Simulation summary

- spinel ZnGa2O4 (Fd-3m), +1.5% biaxial strain in the (001) plane, other dimensions held: DFT-HSE06 avg. NN distance rNN 2.000 angstrom, minimum distance from Zn to its nearest neighbors 2.007 angstrom, largest Zn–ligand distance in the first coordination shell 2.007 angstrom
- GeS2 (I-42d), uniaxial ε_[001] = +3%, ε⊥ = 0: DFT-HSE06 avg. NN distance rNN 2.232 angstrom, minimum distance from S to its nearest neighbors 2.232 angstrom, largest S–ligand distance in the first coordination shell 2.232 angstrom
- Y2GaInN4 (Cmmm): DFT-HSE06 (remark: doubtful: the cell's symmetry or starting geometry may have kept it from a lower structure) avg. NN distance rNN 2.165 angstrom, lattice parameter along the a axis 6.827 angstrom, length of lattice vector b 9.198 angstrom, c-axis lattice parameter 3.385 angstrom
- 2H-WSe2 (P6_3/mmc), strained +3.38% in shear between [1-100] and [11-20]: r2SCAN+rVV10 avg. NN distance rNN 2.522 angstrom, minimum distance from W to its nearest neighbors 2.522 angstrom, largest W–ligand distance in the first coordination shell 2.548 angstrom